First-principles data

formula & space group & system & functional & remark & formation energy [eV] \\
\hline
ZrNb$_5$N$_6$ & R32, #155 & neutral vacancy on the Nb sublattice (site 2 of 2), supercell size: 48 atoms, reference: pure elements & SevenNet-l3i5 (machine-learned potential) & - & 2.11 \\
ordered Ga$_{0.4}$Al$_{0.6}$N & C2/m, #12 & neutral interstitial O, supercell size: 40 atoms, reference: pure elements & DFT-r2SCAN & - & 1.72 \\
In$_6$AlAs$_5$Sb$_2$ & P1, #1 & neutral interstitial Cu, supercell size: 28 atoms, reference: pure elements & r²SCAN+D3(BJ) & doubtful & 1.82 \\
Ti3Mo13 & Amm2 & neutral Mo-on-Ti antisite (next to 11 Mo and 3 Ti), 32-atom cell, Ti-rich & DFT-HSE06 & doubtful: it includes the strain energy of another functional's geometry & 0.15 \\
InAl3As2Sb2 & R3m & neutral Sb-on-Al antisite (next to 1 As and 3 Sb), 32-atom cell, from the pure elements & DFT-HSE06 & doubtful: it includes the strain energy of another functional's geometry & 2.62 \\
ScIr2In & P4/mmm & neutral Ir vacancy, 32-atom cell, from the pure elements & r²SCAN+SOC & - & 1.34 \\
Cu$_2$In$_2$SiS$_6$ & Cc, #9 & neutral vacancy on the Si sublattice, supercell size: 44 atoms, reference: pure elements & PET-MAD-S 1.6+D3(BJ) (machine-learned potential) & - & 3.39 \\
Ti2NbC2N & I4mm & neutral Ti vacancy (next to 5 C and 1 N), 30-atom cell, from the pure elements & BEEF-vdW & doubtful: it includes the strain energy of another functional's geometry & 5.78 \\
ordered SnS$_{1.5}$Te$_{0.5}$ & - & neutral vacancy on the S sublattice (site 1 of 2) in a sheet, supercell size: 36 atoms, reference: pure elements & DFT (LDA) & doubtful: it includes the strain energy of another functional's geometry & 1.46 \\
Mo$_5$Cr$_3$N$_8$ & Pmm2, #25 & neutral interstitial B, supercell size: 32 atoms, reference: pure elements & DFT-HSE06 & doubtful: it includes the strain energy of another functional's geometry & -1.11 \\
Ga$_3$PAs$_2$ & C222$_1$, #20 & neutral P-on-As antisite defect (site 2 of 2), supercell size: 24 atoms, reference: pure elements & DFT-r2SCAN & - & -0.09 \\
La4PtZn3 & P4/mmm & neutral La-on-Zn antisite (14-fold site), 32-atom cell, from the pure elements & MACE-MPA-0 (machine-learned potential) & - & 1.23 \\
Zr$_2$S$_3$ & C2/m, #12 & neutral vacancy on the Zr sublattice (site 3 of 3), supercell of 30 atoms, under sulfur-rich conditions & PET-OMat-S (machine-learned potential) & - & -1.27 \\
Fe$_4$CoAl$_2$ & R$\bar{3}$m, #166 & neutral Fe-on-Co antisite defect, supercell size: 28 atoms, reference: pure elements & DFT-PBEsol & doubtful & 0.40 \\
Rb2PdF5 & P4/mmm & neutral F interstitial, 32-atom cell, from the pure elements & DFT-r2SCAN & - & -1.21 \\
ScHfIrPd & F$\bar{4}$3m, #216 & neutral Hf-on-Ir antisite defect, supercell size: 32 atoms, reference: pure elements & DFT-HSE06 & doubtful: it includes the strain energy of another functional's geometry & 4.57 \\
Fe$_2$Co$_2$PtNi$_3$ & Pmm2, #25 & neutral vacancy on the Co sublattice (next to 2 Co, 4 Fe, 4 Ni and 2 Pt), supercell size: 32 atoms, reference: pure elements & DFT-r2SCAN & - & 1.73 \\
BaYB$_{12}$ & P4/mmm, #123 & neutral native Y interstitial, supercell size: 28 atoms, reference: pure elements & WC & doubtful: it includes the strain energy of another functional's geometry & 4.24 \\
ordered Ge$_{2.5}$Si$_{4.5}$C & Pmm2, #25 & neutral vacancy on the Ge sublattice (next to 2 C and 2 Si), supercell size: 32 atoms, reference: pure elements & DFT-HSE06 & doubtful: it includes the strain energy of another functional's geometry & 3.12 \\
Na$_2$TlBiI$_6$ & R3, #146 & neutral interstitial H, supercell size: 30 atoms, reference: pure elements & DFT-HSE06 & - & 1.63 \\
ordered Ga$_{0.4}$Al$_{0.6}$ & R$\bar{3}$m, #166 & neutral native Al interstitial, supercell of 65 atoms, under aluminum-rich conditions & mBEEF & doubtful: it includes the strain energy of another functional's geometry & 1.30 \\
Pt$_5$PdGe$_2$Si & Cm, #8 & neutral Pt-on-Ge antisite defect, supercell size: 27 atoms, reference: pure elements & r²SCAN+D3(BJ) & doubtful: it includes the strain energy of another functional's geometry & 1.92 \\
Sr2Ir3PtGa4 & P-4m2 & neutral Pt interstitial, 30-atom cell, from the pure elements & DFT (LDA) & doubtful: it includes the strain energy of another functional's geometry & 1.05 \\
YCuAl$_2$ & C2/m, #12 & neutral interstitial O, supercell size: 36 atoms, reference: pure elements & DFT-HSE06 & doubtful: it includes the strain energy of another functional's geometry & -3.52 \\
Sr2Mg5Si3 & P4mm & neutral Si vacancy (site 2 of 3), 30-atom cell, from the pure elements & DFT-r2SCAN & - & 1.51 \\
BaAgAuSnSe$_4$ & C2, #5 & neutral vacancy on the Sn sublattice, supercell size: 32 atoms, reference: pure elements & r²SCAN+rVV10 & doubtful & 4.08 \\
Pd12CuSb3 & P4/mmm & neutral Sb-on-Pd antisite (site 4 of 5), 32-atom cell, from the pure elements & DFT-r2SCAN & - & -0.01 \\
LaInF$_6$ & Fm$\bar{3}$m, #225 & neutral interstitial H, supercell size: 32 atoms, reference: pure elements & MS1 & doubtful: it includes the strain energy of another functional's geometry & 2.29 \\
CaGa$_2$SiN$_4$ & I$\bar{4}$2m, #121 & neutral vacancy on the Si sublattice, supercell size: 32 atoms, reference: pure elements & PBEsol+D3(BJ) & doubtful: it includes the strain energy of another functional's geometry & 12.02 \\
BaGe$_3$ & I4/mmm, #139 & neutral interstitial N, supercell size: 32 atoms, reference: pure elements & DFT-PBEsol & - & 0.78 \\
Ti3Rh2NiGaAl2 & Amm2 & neutral Ti vacancy (site 2 of 2), 27-atom cell, from the pure elements & SOGGA11 & doubtful: it includes the strain energy of another functional's geometry & 2.48 \\
Ti$_2$Pd$_2$InSb & Fdd2, #43 & neutral Ti-on-Pd antisite defect, supercell size: 24 atoms, reference: pure elements & PET-OMat-S (machine-learned potential) & - & 3.08 \\